First-principles data

* AlCo2Mg (I4/mmm): MS0 average volume per atom 12.1 Å³ per atom